formula & symmetry & method & bulk modulus B [GPa] \\
\hline
Ca$_2$PdPtGa$_4$Sn$_2$ & Amm2, orthorhombic & DFT-PBEsol & 72 \\
Ti$_2$CrN & P-3m1, trigonal & DFT-r2SCAN & 133 \\
Li$_2$Be$_2$PBi & P4mm, tetragonal & PET-OMat-S (machine-learned potential) & 49 \\
La$_2$CoSn & R3m, rhombohedral & DFT-PBEsol & 54 \\
AlB$_2$N$_2$P & I-4m2, tetragonal & PET-OMAD-S+D3(BJ) (machine-learned potential) & 210 \\
CsAg$_2$ScP$_2$O$_8$ & P-3m1, trigonal & HSE12 & 82 \\
VTa$_3$Nb$_2$C$_3$ & P3m1, trigonal & DFT-PBEsol & 249 \\
Cr$_5$Ta & P6/mmm, hexagonal & PET-OMat-S (machine-learned potential) & 215 \\
ZnBr$_3$ & C2, monoclinic & DFT-HSE06 & 4 \\
Sc$_2$Ni$_5$RhB$_4$ & Cmmm, orthorhombic & DFT-HSE06 & 221 \\
tetragonal BaTiN2 (barium titanium nitride) & P4/nmm & DFT-r2SCAN & 112 \\
HgSnN2 & I-42d & DFT-PBEsol & 126 \\